Computed values

With r²SCAN, we obtain for NiCoTaSi$_{3}$ in No. 160 a mean atomic volume of 13.9 Å3/atom.